Simulation summary

According to r2SCAN + transition-state theory, interstitial H in non-crystalline In-Zn oxide of metal ratio In:Zn = 2:1 (remark: a learned potential made the glass; the activation energy is too high, to judge by measurements) has a standard deviation over samples of the activation energy of the defect's diffusivity (charge +1, 100 to 400 °C) of 0.17 eV.
According to PBEsol (partly with r2SCAN force constants) + T-matrix and Boltzmann transport, the point defect Naᵢ in 4H-SiC (4H structure, charge state +1, orientationally averaged, electron-phonon scattering not included) (remark: the same calculation in r2SCAN missed its lab check on dopants that give free carriers; the defect's scattering is probably a little low; from a small supercell, whose images affect the defect strongly) has a lattice thermal conductivity at 300 K (1e17 defects/cm³) of 425 W/(m K), a lattice thermal conductivity at 300 K (1e18 defects/cm³) of 422 W/(m K), a lattice thermal conductivity at 300 K (1e19 defects/cm³) of 395 W/(m K), a lattice thermal conductivity at 300 K (1e20 defects/cm³) of 283 W/(m K) and a lattice thermal conductivity at 300 K (1e21 defects/cm³) of 135 W/(m K).
According to transition-state theory on rev-vdW-DF2 on r2SCAN+rVV10 geometries, one He atom in amorphous SiO2 of ordinary density, built by bond switching (remark: the same calculation in r2SCAN+rVV10 missed its lab check on average over such films; the glass is a bond-switching model; uncertain by an order of magnitude or more; this model of silica is too open, and so too permeable) has a log10 of the permeability in mol/(m s Pa) (dilute gas, 25 °C, median over 5 cells) of -15.4, a log10 of the permeability in mol/(m s Pa) (dilute gas, 200 °C, median over 5 cells) of -14.5, a log10 of the permeability in mol/(m s Pa) (dilute gas, 400 °C, median over 5 cells) of -14.1 and a log10 of the permeability in mol/(m s Pa) (dilute gas, 900 °C, median over 5 cells) of -13.6.
At the HSE06 on r2SCAN geometries level, an In atom (neighbours O at 2.03, 2.16, 2.21 and 2.24 Å; nearest metal In at 3.03 Å; 2.46 Å from the defect) at an O vacancy (charge +1; the missing O was bonded to 2 In and 2 Zn; nearest metals In at 2.2 Å, Zn at 2.4 Å, In at 2.5 Å, Zn at 2.6 Å and Ga at 3.7 Å) in low-density a-InGaZnO₄ model with ρ = 5.24 g·cm⁻³ (remark: a learned potential made the glass; this form is never the stable one in HSE06) shows a net s spin on the atom (in its PAW sphere) of 0.066 electrons, a net p spin on the atom (in its PAW sphere) of 0.035 electrons and a net d spin on the atom (in its PAW sphere) of 0.008 electrons.